Calculated properties

Q: What does r2SCAN meta-GGA give for an O atom (bonded to 1 In, 2 Ga and 1 Zn; 2.91 Å from the defect) at interstitial H (charge -1; as H on metal; nearest metals Zn at 1.8 Å, Zn at 2.0 Å, Ga at 2.0 Å, Ga at 2.8 Å and Zn at 3.1 Å) in amorphous InGaZnO4 (cooled at 3 K/ps) (remark: not checked against measurements; a learned potential made the glass; usually not the lowest form at this charge; without the cell's charged background, about 0.2 eV higher per unit of positive charge; with the core hole its sign may differ)?
A: The O 1s binding energy shift in the initial-state approximation, relative to the O mean in the pristine film is -0.30 eV and the O 1s BE shift (initial state only, same atom, defective minus pristine) is -0.10 eV.

Task: estimate the r2SCAN meta-GGA result for an O atom (bonded to 4 Zn; 3.47 Å from the defect) at an O vacancy (charge +2; the missing O was bonded to 4 Zn; nearest metals Zn at 2.0 Å, Zn at 2.4 Å, Zn at 2.4 Å, Zn at 2.5 Å and Zn at 3.2 Å) in amorphous oxide of In and Zn in the atomic ratio 1:5 (remark: not checked against measurements; a learned potential made the glass; includes a lasting rearrangement of the glass; without the cell's charged background, about 0.2 eV higher per unit of positive charge; with the core hole its sign may differ).
Answer: O 1s binding energy shift in the initial-state approximation, relative to the O mean in the pristine film 0.13 eV and O 1s BE shift (initial state only, same atom, defective minus pristine) 0.33 eV

Q: What does r2SCAN meta-GGA give for an O atom (bonded to 3 Ga; 3.96 Å from the defect) at an O vacancy holding one H (charge -1; as H on metal; the missing O was bonded to 3 Ga; nearest metals Ga at 1.9 Å, Ga at 1.9 Å, Ga at 2.3 Å, Zn at 3.2 Å and Ga at 3.3 Å) in amorphous oxide of Ga and Zn in the atomic ratio 2:1 (remark: not checked against measurements; a learned potential made the glass; metals trap two of the electrons, and in HSE06 such forms are almost never as stable as charge +1; without the cell's charged background, about 0.2 eV higher per unit of positive charge; with the core hole its sign may differ)?
A: The O 1s binding energy shift in the initial-state approximation, relative to the O mean in the pristine film is 0.94 eV and the O 1s BE shift (initial state only, same atom, defective minus pristine) is 0.52 eV.

Q: What does r2SCAN meta-GGA give for an O atom (bonded to 2 In, 1 Ga and 1 Zn; 3.66 Å from the defect) at an O vacancy holding two H (charge +2; as one H on metal and a hydroxyl; the missing O was bonded to 3 In and 1 Zn; nearest metals Zn at 1.8 Å, In at 2.1 Å, In at 2.4 Å, In at 2.4 Å and Ga at 3.8 Å) in amorphous InGaZnO_x (In/Ga/Zn molar ratio 2/1/1) (remark: not checked against measurements; a learned potential made the glass; without the cell's charged background, about 0.2 eV higher per unit of positive charge; with the core hole its sign may differ)?
A: The O 1s binding energy shift in the initial-state approximation, relative to the O mean in the pristine film is 0.75 eV and the O 1s BE shift (initial state only, same atom, defective minus pristine) is 0.15 eV.

Task: estimate the r2SCAN meta-GGA result for an O atom (bonded to 4 In; 3.25 Å from the defect) at interstitial H (charge -1; as a hydroxyl; nearest metals In at 2.4 Å, In at 2.6 Å, In at 2.7 Å, In at 2.8 Å and Ga at 3.1 Å) in amorphous oxide of In and Ga in the atomic ratio 2:1 (remark: not checked against measurements; a learned potential made the glass; metals trap two of the electrons, and in HSE06 such forms are almost never as stable as charge +1; without the cell's charged background, about 0.2 eV higher per unit of positive charge; with the core hole its sign may differ).
Answer: O 1s binding energy shift in the initial-state approximation, relative to the O mean in the pristine film 0.09 eV and O 1s BE shift (initial state only, same atom, defective minus pristine) 0.30 eV

Task: estimate the r2SCAN meta-GGA result for an O atom (bonded to 2 Ga and 2 Zn; 3.28 Å from the defect) at interstitial H (charge -1; as a hydroxyl; nearest metals Ga at 2.4 Å, Ga at 2.5 Å, Zn at 2.5 Å, Ga at 2.7 Å and Ga at 2.9 Å) in amorphous Ga-Zn oxide (Ga:Zn = 1:1) (remark: not checked against measurements; a learned potential made the glass; metals trap two of the electrons, and in HSE06 such forms are almost never as stable as charge +1; includes a lasting rearrangement of the glass; without the cell's charged background, about 0.2 eV higher per unit of positive charge; with the core hole its sign may differ).
Answer: O 1s binding energy shift in the initial-state approximation, relative to the O mean in the pristine film -0.28 eV and O 1s BE shift (initial state only, same atom, defective minus pristine) 0.00 eV

Q: What does r2SCAN meta-GGA give for an O atom (bonded to 4 In; 3.23 Å from the defect) at interstitial H (charge -1; as a hydroxyl; nearest metals In at 2.6 Å, In at 2.7 Å, In at 2.8 Å, In at 2.9 Å and In at 3.0 Å) in non-crystalline In2O3 (remark: not checked against measurements; a learned potential made the glass; metals trap two of the electrons, and in HSE06 such forms are almost never as stable as charge +1; includes a lasting rearrangement of the glass; without the cell's charged background, about 0.2 eV higher per unit of positive charge; with the core hole its sign may differ)?
A: The O 1s binding energy shift in the initial-state approximation, relative to the O mean in the pristine film is 0.67 eV and the O 1s BE shift (initial state only, same atom, defective minus pristine) is 0.39 eV.

Q: What does r2SCAN meta-GGA give for an O atom (bonded to 2 In and 2 Zn; 3.54 Å from the defect) at interstitial H (charge -1; as H on metal; nearest metals In at 1.8 Å, Zn at 1.9 Å, In at 2.3 Å, Ga at 2.5 Å and Zn at 3.4 Å) in amorphous InGaZnO_x (In/Ga/Zn molar ratio 5/1/3) (remark: not checked against measurements; a learned potential made the glass; usually not the lowest form at this charge; without the cell's charged background, about 0.2 eV higher per unit of positive charge; with the core hole its sign may differ)?
A: The O 1s binding energy shift in the initial-state approximation, relative to the O mean in the pristine film is -0.13 eV and the O 1s BE shift (initial state only, same atom, defective minus pristine) is 0.05 eV.

Task: estimate the r2SCAN meta-GGA result for an O atom (bonded to 2 In and 1 Ga; to 2 In, 1 Ga and 1 Zn without the defect; 2.76 Å from the defect) at an O vacancy (charge 0; the missing O was bonded to 3 In and 1 Ga; nearest metals Ga at 1.8 Å, In at 2.0 Å, In at 2.4 Å, In at 2.5 Å and Ga at 3.5 Å) in amorphous In-Ga-Zn oxide (In:Ga:Zn = 2:1:2) (remark: not checked against measurements; a learned potential made the glass; with the core hole its sign may differ).
Answer: O 1s binding energy shift in the initial-state approximation, relative to the O mean in the pristine film -0.07 eV and O 1s BE shift (initial state only, same atom, defective minus pristine) -0.07 eV

Task: estimate the r2SCAN meta-GGA result for an O atom (bonded to 1 In and 2 Ga; 1.54 Å from the defect) at interstitial H (charge +1; as a hydroxyl; nearest metals Zn at 2.5 Å, In at 2.5 Å, Ga at 2.5 Å, Zn at 2.6 Å and In at 2.7 Å) in amorphous InGaZnO_x (In/Ga/Zn molar ratio 1/3/2) (remark: not checked against measurements; a learned potential made the glass; without the cell's charged background, about 0.2 eV higher per unit of positive charge; with the core hole its sign may differ).
Answer: O 1s binding energy shift in the initial-state approximation, relative to the O mean in the pristine film 0.20 eV and O 1s BE shift (initial state only, same atom, defective minus pristine) 0.30 eV

Task: estimate the r2SCAN meta-GGA result for an O atom (bonded to 1 In and 3 Zn; 3.78 Å from the defect) at an O vacancy holding one H (charge -1; as H on metal; the missing O was bonded to 1 In and 3 Zn; nearest metals Zn at 1.5 Å, Zn at 1.8 Å, In at 2.0 Å, Zn at 2.5 Å and Zn at 3.1 Å) in amorphous oxide of In and Zn in the atomic ratio 1:3 (remark: not checked against measurements; a learned potential made the glass; it may ionize in a larger cell; metals trap two of the electrons, and in HSE06 such forms are almost never as stable as charge +1; without the cell's charged background, about 0.2 eV higher per unit of positive charge; with the core hole its sign may differ).
Answer: O 1s binding energy shift in the initial-state approximation, relative to the O mean in the pristine film -0.03 eV and O 1s BE shift (initial state only, same atom, defective minus pristine) 0.01 eV

Q: What does r2SCAN meta-GGA give for an O atom (bonded to 2 Ga and 2 Zn; 2.93 Å from the defect) at interstitial H (charge -1; as a hydroxyl; nearest metals Ga at 2.3 Å, Zn at 2.5 Å, Ga at 2.6 Å, In at 2.8 Å and In at 2.8 Å) in amorphous In-Ga-Zn oxide (In:Ga:Zn = 3:2:1) (remark: not checked against measurements; a learned potential made the glass; metals trap two of the electrons, and in HSE06 such forms are almost never as stable as charge +1; includes a lasting rearrangement of the glass; without the cell's charged background, about 0.2 eV higher per unit of positive charge; with the core hole its sign may differ)?
A: The O 1s binding energy shift in the initial-state approximation, relative to the O mean in the pristine film is 0.43 eV and the O 1s BE shift (initial state only, same atom, defective minus pristine) is 0.02 eV.

Q: What does r2SCAN meta-GGA give for an O atom (bonded to 2 In and 1 Ga; 3.56 Å from the defect) at an O vacancy holding one H (charge +1; as H on metal; the missing O was bonded to 2 In, 1 Ga and 1 Zn; nearest metals Ga at 1.8 Å, In at 2.1 Å, Zn at 2.5 Å, In at 2.5 Å and In at 3.6 Å) in amorphous InGaZnO_x (In/Ga/Zn molar ratio 2/3/1) (remark: not checked against measurements; a learned potential made the glass; without the cell's charged background, about 0.2 eV higher per unit of positive charge; with the core hole its sign may differ)?
A: The O 1s binding energy shift in the initial-state approximation, relative to the O mean in the pristine film is 0.22 eV and the O 1s BE shift (initial state only, same atom, defective minus pristine) is 0.16 eV.

Task: estimate the r2SCAN meta-GGA result for an O atom (neighbours Ga at 1.83 Å (which has 4 O), Ga at 1.87 Å (4 O), Ga at 2.02 Å (6 O); 3.39 Å from the defect) at an O vacancy (charge +2; the missing O was bonded to 1 In and 2 Ga; nearest metals Ga at 2.6 Å, In at 2.7 Å, Ga at 3.1 Å, Ga at 3.3 Å and Zn at 3.4 Å) in amorphous InGaZnO_x (In/Ga/Zn molar ratio 1/4/1) (remark: not checked against measurements; a learned potential made the glass; includes a lasting rearrangement of the glass; without the cell's charged background, about 0.2 eV higher per unit of positive charge; with the core hole its sign may differ).
Answer: O 1s binding energy shift in the initial-state approximation, relative to the O mean in the pristine film 0.07 eV and O 1s BE shift (initial state only, same atom, defective minus pristine) 0.37 eV

Q: What does r2SCAN meta-GGA give for an O atom (neighbours Ga at 1.84 Å (which has 4 O), Ga at 1.87 Å (4 O), In at 2.09 Å (5 O)) in amorphous InGaZnO_x (In/Ga/Zn molar ratio 1/3/6) (defect-free, melt-quenched sample 2) (remark: not checked against measurements; a learned potential made the glass)?
A: The O 1s binding energy shift in the initial-state approximation, relative to the O mean in the pristine film is 0.55 eV.

Q: What does r2SCAN meta-GGA give for an O atom (neighbours Ga at 1.84 Å (which has 3 O), Ga at 1.95 Å (4 O), In at 2.20 Å (6 O); 2.4 Å from the defect) at an O vacancy holding one H (charge +1; as H on metal; the missing O was bonded to 1 In and 2 Ga; nearest metals Ga at 1.8 Å, Ga at 2.2 Å, In at 2.3 Å, In at 3.2 Å and Ga at 3.2 Å) in amorphous In-Ga oxide (In:Ga = 3:1) (remark: not checked against measurements; a learned potential made the glass; without the cell's charged background, about 0.2 eV higher per unit of positive charge; with the core hole its sign may differ)?
A: The O 1s binding energy shift in the initial-state approximation, relative to the O mean in the pristine film is 0.47 eV and the O 1s BE shift (initial state only, same atom, defective minus pristine) is 0.57 eV.